1. CaCu<sub>4</sub>Ge<sub>2</sub> (calcium copper germanide) in R-3m, no. 166: r²SCAN ħω_p 5.33 eV, root mean square (RMS) electron velocity on the Fermi surface 7.97 ×10⁵ m/s, ρ·λ 14.0 ×10⁻¹⁶ Ω m², lowest plasma frequency ω<sub>p</sub> 2.43 eV, maximum plasma frequency 6.30 eV, resistivity–mean free path product along the best axis 10.2 ×10⁻¹⁶ Ω m²